Calculated properties

When an F-containing O vacancy near the interface of Al2O3 on an Ga-terminated GaAs(001) surface (0.1 Å into the amorphous Al2O3 from interface 1, the upper cation-terminated (001) face of GaAs against Al2O3) is calculated with HSE06 (remark: one site in one model; includes a wider rearrangement of the stack; a lower structure may be missing; not checked against measurements), the E_b (>0 bound) vs. interstitial F at 5.5 Å in a-Al2O3, E_F = E_VBM(GaAs) is 0.81 eV, the E_bind(F) referenced to F interstitial 5.5 Å deep in a-Al2O3, E_F = (E_V + E_C)/2 of GaAs, positive for binding is 0.81 eV and the F binding energy, E_F at the bottom of the GaAs conduction band, reference interstitial F 5.5 Å into amorphous Al2O3, positive when bound is 0.99 eV.